Calculated properties

According to evGW0@r2SCAN, GeSi₅C₆ (P31m, No. 157) has a theoretical minimum vertical band gap of 3.166 eV.
According to DFT-r2SCAN, SrTlGaP₂ (C2/m, No. 12) has a formation energy per atom of -0.64 eV/atom.
According to DFT-PBEsol, Zn₃InAlS₆ (R3, No. 146) has a cell volume per atom of 21.0 A^3/atom.
At the DFT-r2SCAN level, YbPt2Si2 (I4/mmm) shows a calculated density of 12.04 g/cm³, an average nearest-neighbour interatomic distance of 2.554 Å and an average distance from the Pt site to its 4 nearest neighbors of 2.446 Å.